Simulation summary

compound	case	method	remark	effective formation energy (against the bulk, stoichiometric crystal at 300 °C) [eV]
adatom of platinum on the Pt-terminated (101) facet of the I4/mmm phase of Pt2Si	most stable bulk-truncated termination	r²SCAN	not checked against measurements; this ideal face wouldn't be stable in equilibrium	1.42